Simulation summary

- CH2CHC adsorbed on Ni/Si-terminated NiSi(010) (axes b < a < c): rev-vdW-DF2 sum of net atomic Bader charges over the adsorbate -1.94 e, Δφ on adsorption at 1.16 nm² per adsorbate -0.34 eV, top harmonic vibrational frequency of the adsorbed species 3003 cm^-1
- reaction [Ge(H2O)4]²⁺ + Cl⁻ ⇌ [GeCl(H2O)2]⁺ + 2 H2O in aqueous solution: PBE0-D3(BJ)/SMD//B3LYP-D4 with 12 explicit outer waters (remark: the same calculation in ωB97M-V/SMD missed its lab check; the method's mean absolute error on like measurements is 2.2 log units) log10 K_assoc at T = 25 °C 4.7
- isolated neutral Be–I diatomic system, lowest state found, impact parameter b = 0, vs. Ecm: scalar-relativistic ωB97M-V (remark: not checked against measurements) distance of closest approach at 1 eV 1.650 angstrom, distance of closest approach at 3 eV 1.562 angstrom, distance of closest approach at 10 eV 1.381 angstrom, distance of closest approach at 30 eV 1.138 angstrom, distance of closest approach at 100 eV 0.831 angstrom, distance of closest approach at 300 eV 0.596 angstrom
- the reaction CH3NH* → CH3* + NH* on Mo(111): harmonic transition-state theory on RPBE//rev-vdW-DF2 log10 of the forward rate constant in s⁻¹ at 200 °C -3.2, log10 of the forward rate constant in s⁻¹ at 300 °C -0.3, log10 of the forward rate constant in s⁻¹ at 400 °C 1.7, log10 of the reverse rate coefficient in s⁻¹ per surface site at 300 °C, for unit coverages of the reacting species -3.9
- 3C-SiC (F-43m), interstitial C, 3C polytype, charge 0, spin 1, about D2d symmetry: r²SCAN on HSE06 geometries sum of C atomic spin populations 1.66 electrons, sum of Si atomic spin populations 0.34 electrons
- a-SiO2 with 4.1 OH/nm², etch step (*O)3SiF + HF(g) → (*O)2SiF2 + *OH (HF breaking the Si-O back bond, with a neighbouring group of the surface as the proton's relay), Si site with initial d(Si–F) = 1.59 Å and d(Si–O) = 1.60, 1.63, 1.63 Å, 1.45 nm² supercell: r²SCAN+rVV10 (remark: this method missed its lab check on barriers; one patch of a glass that a learned potential made; one site of one small amorphous model; the reference surface relaxed to a lower form; the surface is metastable, as it has a lower form) activation energy from the adsorbed state 1.66 eV, transition state energy with respect to the separated reactants 0.96 eV, activation barrier in the reverse direction 2.46 eV
- normal Hf-O bond near the interface of a-HfO2 on a-InGa3Zn2O8, 1.6 Å into the amorphous HfO2 from interface 2, total charge 0, reaction: Hf-O + H2 → Hf-H + H-O: r²SCAN+rVV10 (remark: one path at one site in one model; not checked against measurements) energy barrier from the initial state to the transition state 0.89 eV, energy of the transition state relative to the final state 0.30 eV, reaction energy, ΔE 0.58 eV
- an O vacancy near the interface of amorphous Al2O3 on amorphous InGaZnO4, 5.1 Å into the amorphous InGaZnO4 from interface 1, at a site bonded to 2 Ga + 2 Zn: HISS (remark: one site in one model; a metastable level in HSE06; the glass itself may hold the carrier; the same calculation in HSE06 missed its lab check) thermodynamic transition level ε(+1/0) relative to the valence band maximum of amorphous InGaZnO4 2.92 eV
- CH3CH2CH2(a) → CH3CHCH2(a) + H(a) on the Cu(111) facet: harmonic transition-state theory on optB88-vdW//rev-vdW-DF2 (remark: the same calculation in rev-vdW-DF2 missed its lab check on barriers) log10 of the forward rate constant in s⁻¹ at 200 °C 6.5, log10 of the forward rate constant in s⁻¹ at 300 °C 7.6, log10 of the forward rate constant in s⁻¹ at 400 °C 8.3, log10 of the reverse rate coefficient in s⁻¹ per surface site at 300 °C, for unit coverages of the reacting species 6.8
- bare Ru(0001), reaction [C5H9O2]* + Ru(EtCp)2 → EtCp* + [C5H9O2]Ru(EtCp)* (Ru(EtCp)2 = bis(ethylcyclopentadienyl)ruthenium) at a full inhibitor layer of pivalic acid (bound by tBuCOOH → C5H9O2* + ½ H2; 3.8 per nm²), 1.57 nm² cell: rev-vdW-DF2//r²SCAN+rVV10 (remark: not checked against measurements; from a constrained structure, not a true saddle) ETS relative to the separated reactants 5.16 eV, activation barrier from the adsorbed state 5.74 eV
- amorphous-phase In2O3, In atom (bonded to 5 O; 2.59 Å from the defect) at interstitial H (charge +1; as a hydroxyl; nearest metals In at 2.6 Å, In at 2.6 Å, In at 2.6 Å, In at 3.1 Å and In at 3.5 Å): LAK on r²SCAN geometries (remark: such values missed their lab check, which had only other elements; a learned potential made the glass) quadrupole coupling constant C_Q of ¹¹⁵In 174 MHz
- Si(100)-(2×1), with one H on each dimer atom, gain peak (mostly the rock of CH3 bonded to O) in the infrared difference spectrum (after less before, reacting groups only, field normal to the surface, 20 cm-1 line width) of the step Si-H* + Si(nPr)(OMe)3 → Si-Si(nPr)(OMe)2* + MeOH, 1.2 nm² cell: r²SCAN+rVV10 (remark: the product may have lower forms) harmonic vibrational wavenumber ν̃ 1191 cm^-1
- the aqueous cleavage of the Y-O bond of Y(OH)F(H2O)-OY(OH)2(H2O) (a cluster model of Y2O3) by F⁻, 3 further explicit waters, etchant at 1 mol/L, a path on which the metal first binds the new group: ωB97M-V/C-PCM//B3LYP-D4 (remark: this method missed its lab check; includes the metal's uptake of water; the metal may hold too few waters; forms with a further bridge, which can be much lower, were left out) relative Gibbs energy of the pre-reactive complex (25 °C, separated reactants as zero) -72.0 kJ mol⁻¹, relative Gibbs energy of TS1 (Y-F formation, 25 °C, separated reactants taken as zero) -69.1 kJ mol⁻¹, ΔG(INT) relative to isolated reactants (bond unbroken, new metal-bound group other than H₂O, T = 25 °C) -153.4 kJ mol⁻¹, relative free energy of TS2 at 25 °C (Y-O cleavage, separated reactants taken as zero) -95.1 kJ mol⁻¹, Gibbs free energy change from the separated reactants to the product complex at 25 °C -89.3 kJ mol⁻¹
- (110) face of GaAs with no adsorbed species, recoil ejection of As from the surface, kick 25° from the outward normal at a random open azimuth to the As atom, which has 3 As-Ga bonds to the surface and is outermost, 1.35 nm² cell at 0 K: DFT-r2SCAN (remark: not checked against measurements) neutral As removal energy at frozen geometry 5.75 eV
- monoclinic HfO2 (P21/c), Fe on Hf's site, net spin 5 μB at charge +1 and 4 μB at charge 0: DFT-HSE06 (remark: the spin is unsure) ΔQ in the one-dimensional configuration coordinate diagram (+1/0) 3.31 amu^½ Å, largest single-atom relaxation between charge states +1 and 0 0.21 angstrom
- amorphous In-Ga-Zn oxide (In:Ga:Zn = 2:2:1), O atom (bonded to 2 In and 1 Ga at 1.81 to 2.12 Å), defect-free, quenched sample 1: HSE06 on r²SCAN geometries (remark: such values missed their lab check; a learned potential made the glass) C_Q(¹⁷O) 6.77 MHz
- gas-phase dissociation InMe2 → InMe + CH3: ωB97M-V//ωB97X-D3(BJ) (remark: not checked against measurements) BDE(0 K) 1.12 eV
- amorphous InGaZnO4 of low density (5.53 g/cm³), metal with a share of the trapped electrons at an O vacancy holding one H (charge -1; with two electrons trapped on metals): HSE06 on r²SCAN geometries (remark: such values missed their lab check, which had only other elements; a learned potential made the glass; some sites may ionize in a larger cell; some sites aren't minima in HSE06; some sites include a lasting rearrangement of the glass; most sites are probably less stable than at charge +1) ¹¹⁵In C_Q magnitude (mean of 26 In sites) 354 MHz, smallest ¹¹⁵In NMR quadrupolar coupling magnitude C_Q among 26 sites where the atom in question is indium 181 MHz, ¹¹⁵In C_Q magnitude (max. of 26 In sites) 594 MHz, variability (1 SD) in the magnitude of the ¹¹⁵In QCC (C_Q) across 26 In-occupied sites 118 MHz, average absolute ¹¹⁵In quadrupole coupling constant C_Q for the 10 sites where In is bonded to 3 O 388 MHz, average absolute ¹¹⁵In quadrupole coupling constant C_Q for the 11 sites where In is bonded to 4 O 296 MHz
- Ge on Se's site in free-standing monolayer 2H-MoSe2: dielectric-dependent range-separated hybrid r²SCAN (remark: the defect holds the carrier little better than the perfect sheet does; a charge is only barely stable; such values missed their lab check) E(2−/−) - E_VBM 2.36 eV, E_CBM - E(2−/−) 0.07 eV, CTL (-1/-2) w.r.t. vacuum -3.62 eV
- amorphous In-Ga-Zn oxide (In:Ga:Zn = 4:2:3), O atom (bonded to 1 In, 1 Ga and 1 Zn; 2.97 Å from the defect) at an O vacancy (charge 0; the missing O was bonded to 1 In and 2 Ga; nearest metals Ga at 1.5 Å, In at 1.7 Å, Ga at 2.9 Å, In at 3.0 Å and Zn at 3.2 Å): DFT-r2SCAN (remark: not checked against measurements; a learned potential made the glass; with the core hole its sign may differ) initial-state O 1s binding energy relative to the average for oxygen in the defect-free film 0.01 eV, defect-induced initial-state shift in the O 1s binding energy of the same atom 0.37 eV
- amorphous In-Ga-Zn oxide (In:Ga:Zn = 1:3:6), O atom (neighbours Zn at 1.93 Å (which has 4 O), Zn at 2.02 Å (5 O), Zn at 2.05 Å (4 O), In at 2.12 Å (5 O)), defect-free, quenched sample 3, 1 eV broadening, energy scale calibrated to ZnO's measured peak: r²SCAN with a full core hole (remark: not checked against measurements; a learned potential made the glass) peak absorption cross section at the oxygen K edge (1st peak out of 3) 0.88 Mb, O K-edge XAS intensity at the top of peak 2 of 3 (as a cross section) 0.76 Mb, maximum cross-section of the 3rd of 3 peaks in the O K-edge absorption spectrum 0.69 Mb
- Be-doped wurtzite ZnO with Be on 16.7% of cation sites, stress-free, one Zn40Be8O48 SQS, most favourable unconstrained ferroelectric reversal path identified in a cell of 48 f.u.: HSE06 on r²SCAN+rVV10 geometries calculated band gap (at the transition state) 3.09 eV
- electron-attachment-induced CO loss from gas-phase Ru(C4H6)(CO)2 giving Ru(C4H6)(CO)⁻, ligand: butadiene: ωB97M-V//ωB97X-D3(BJ) (remark: not checked against measurements) thermodynamic threshold energy at 0 K 0.91 eV
- gas-phase reaction ScCp2(iBu) → ScCp2 + iBu: PBE0-D3(BJ) (remark: not checked against measurements) DH_298 (bond dissociation enthalpy) 239.3 kJ mol⁻¹, entropy of reaction at 298 K and 1 bar 230 J/(mol K)
- cubic boron monophosphide, antimony-on-boron substitution (Sb(B)), +1 charge state with 1 unpaired e⁻: PBEsol (partly with r²SCAN force constants) + T-matrix (remark: not checked against measurements; leaves out scattering by the defect's spin or reorientation; from a small supercell, whose images affect the defect strongly) resonance frequency for phonon scattering 2.7 THz
- gaseous AlMe2Cl: PBE0-D3(BJ) molecular dipole moment 2.12 D, HOMO energy, E_HOMO -7.92 eV, calculated HOMO–LUMO gap 7.22 eV, zero-point vibrational correction 189.9 kJ mol⁻¹, standard molar entropy at 298 K 350 J/(mol K), harmonic wavenumber of the most intense infrared absorption 748 cm^-1
- V_O in amorphous In-Ga-O (In:Ga = 1:1 at. ratio), 180-atom model no. 1, EF = E_CBM, chemical potential from ½O2: DD-PBE0 (remark: a learned potential made the glass; not checked against measurements) E_form,min + E_mig (long-range), charge +2 3.88 eV
- CH3N(C)CH2 adsorbed on Ir(111): rev-vdW-DF2 closest C(ads)–Ir(surf) contact 1.96 angstrom, closest N(ads)–Ir(surf) contact 2.19 angstrom, length of the longest C-N bond within the adsorbed species 1.50 angstrom, length of the C–H bond in the adsorbed state 1.10 angstrom
- a-In-Zn-O (In:Zn = 5:1) containing an O_i defect, at a site where it rests at charge 0 as a peroxide ion, with O bonded to In at 2.11 Å, In at 2.27 Å, and O bonded to Zn at 2.15 Å, In at 2.23 Å, In at 2.23 Å, Fermi level at the conduction band minimum, against ½O2: HSE06 (relaxed in HSE06) (remark: a learned potential made the glass; not checked against measurements, and a related check on crystals missed; one site in one model) formation energy in charge state 0 0.47 eV, formation energy in charge state -1 0.61 eV, formation energy in charge state -2 -0.19 eV
- SiCl4(ads) → SiCl3(ads) + Cl(ads) on MoSi2(112) (tetragonal, Si termination, O precoverage 12.1 nm⁻²), periodic surface cell of 1.24 square nanometres: rev-vdW-DF2 (remark: this method missed its lab check on clean surfaces' barriers; the surface itself rearranges; the layer has a lower arrangement that the search missed; may include a further rebuilding of the surface) ETS − EIS, with the adsorbed reactant as initial state 1.37 eV
- PtBr2⁺ + O + 2e⁻ channel in electron ionization of gaseous PtOBr2: PBE0-D3(BJ)//ωB97X-D3(BJ) (remark: not checked against measurements; a ground state's spin is unsure) thermodynamic threshold energy at 0 K 12.58 eV
- GaN (P63mc) with Sn on 2.08% of the Ga sites (9.2×10²⁰ cm⁻³), periodic array of neutral dopants, at the undoped r2SCAN lattice, no spin-orbit coupling: DFT-r2SCAN (remark: the same calculation in HSE06 missed its lab check) electron optical mass parallel to c for the rigid-band host at equal carrier concentration 0.389 m0, in-plane (⊥ c) electron optical mass for the rigid-band host at equal carrier concentration 0.437 m0